C1 K3 N4 Na1 Si1 in Cm, #8 / LDA (remark: doubtful: it includes the strain energy of another functional's geometry) / energy of mixing from K4SiCN4 and Na4SiCN4 in the C2/m structure: 17.08 meV/atom